First-principles data

r2SCAN+SOC predicts that Sc5RhPd4(110) [#123] (d_slab = 9.2 Å) (remark: doubtful: the average over energy may be far from the value at the Fermi level itself, and can even change the other way) has a DOS near EF (about ±0.2 eV) of 0.532 states/eV per atom.
r2SCAN+SOC predicts that a neutral S(Rh) center in FeRhS4 [#14] (24-site supercell, all Δμ = 0 relative to the elemental phases) (remark: doubtful: it includes the strain energy of another functional's geometry) has a ΔEf of 5.01 eV.